Compound & Space group & System & Theory & Remark & Apparent carrier density from the size of the mean Hall coefficient at 295 K [×10²² cm⁻³] & Hall mobility at 295 K per nm of mean free path [cm²/(V s)] \\
\hline
MgZn2-type KPb$_2$ & - & r2SCAN structure & LAK + Boltzmann transport with a constant mean free path & the same calculation in r2SCAN missed its lab check & 5.24 & 0.542 \\
monoclinic CaSb$_2$ & P2$_1$/m & r2SCAN structure, axes b < a < c & r2SCAN with spin–orbit coupling + Boltzmann transport with a constant mean free path & the same calculation in r2SCAN missed its lab check; without dispersion, so weakly bound layers or chains may lie too far apart; so anisotropic that a polycrystal's value can lie far from the mean & 0.612 & 1.42 \\
alpha-ThSi2-type LaSi$_2$ & - & r2SCAN structure & r2SCAN with spin–orbit coupling + Boltzmann transport with a constant mean free path & the same calculation in r2SCAN missed its lab check & 4.34 & 1.00 \\
BaPt2Cd4 & P42/mnm & r2SCAN structure & HSE06 + Boltzmann transport with a constant mean free path & the same calculation in r2SCAN missed its lab check & 10.2 & 0.346 \\
B2 ScAg & Pm-3m & r2SCAN structure & LAK + Boltzmann transport with a constant mean free path & the same calculation in r2SCAN missed its lab check & 11.3 & 0.578 \\
hexagonal YPtP & P$\bar{6}$m2 & r2SCAN structure & PBEsol + Boltzmann transport with a constant mean free path & the same calculation in r2SCAN missed its lab check & 2.05 & 1.79 \\
Ti$_2$SnC MAX phase & - & r2SCAN structure & HSE06 + Boltzmann transport with a constant mean free path & the same calculation in r2SCAN missed its lab check; so anisotropic that a polycrystal's value can lie far from the mean & 4.36 & 1.09 \\
hexagonal ZrRhSn & P$\bar{6}$2c & r2SCAN structure & r2SCAN + Boltzmann transport with a constant mean free path & this method missed its lab check; so anisotropic that a polycrystal's value can lie far from the mean & 0.493 & 3.59 \\
orthorhombic TaNiP & Pnma & r2SCAN structure, axes b < a < c & PBEsol + Boltzmann transport with a constant mean free path & the same calculation in r2SCAN missed its lab check & 0.641 & 2.42 \\
alpha-Ti & - & r2SCAN structure & PBEsol + Boltzmann transport with a constant mean free path & the same calculation in r2SCAN missed its lab check; the lattice has imaginary phonons at 295 K in one or more functionals & 5.68 & 0.957 \\
tetragonal BaCu$_2$As$_2$ & I4/mmm & r2SCAN structure & r2SCAN + Boltzmann transport with a constant mean free path & this method missed its lab check & 5.79 & 0.709 \\
CsCl-type LaAg & - & r2SCAN structure & LAK + Boltzmann transport with a constant mean free path & the same calculation in r2SCAN missed its lab check; the lattice has imaginary phonons at 295 K in one or more functionals & 6.63 & 0.800 \\
Cu2Cd Laves phase & P63/mmc & r2SCAN structure & PBEsol + Boltzmann transport with a constant mean free path & the same calculation in r2SCAN missed its lab check & 9.29 & 0.714 \\
Ti2GaN & P63/mmc & r2SCAN structure & r2SCAN + Boltzmann transport with a constant mean free path & this method missed its lab check & 2.04 & 2.00 \\
monoclinic Pt$_5$Se$_4$ & P2$_1$/c & r2SCAN structure, axes b < a < c & LAK + Boltzmann transport with a constant mean free path & the same calculation in r2SCAN missed its lab check & 2.80 & 0.919 \\
orthorhombic LuNiSn$_4$ & Cmmm & r2SCAN structure, axes a < c < b & LAK + Boltzmann transport with a constant mean free path & the same calculation in r2SCAN missed its lab check; so anisotropic that a polycrystal's value can lie far from the mean & 1.65 & 1.89 \\